Calculated properties

Calculations on Sr2Ag4Ga3Sn (No. 115) with DFT-r2SCAN yield a nearest neighbours (Ag–Ga) of 2.58 Å, a nearest neighbours (Ag–Sn) of 2.78 Å and a nearest neighbours (Sr–Ag) of 3.44 Å.